We ran HSE06+D3(BJ) on W<sub>2</sub>NbS<sub>3</sub>Te<sub>3</sub> [Cm, #8] and found that its N(E) within ~0.2 eV of E<sub>F</sub> is 0.283 states/eV per atom.

We ran PET-OMat-S (machine-learned potential) on IrNi3Pt6Al2 [P3m1] and found that its ΔE<sub>f</sub> is -0.25 eV per atom.

We ran DFT-PBEsol on PbGeO<sub>4</sub> [Cmmm, #65] and found that its mean atomic volume is 11.7 Å³ per atom.

When Mo<sub>5</sub>WTa<sub>6</sub> [Immm, #71] is calculated with DFT-PBEsol, the frequency of the lowest Γ-point optical mode (negative values denote imaginary frequencies) is 116.2 cm-1.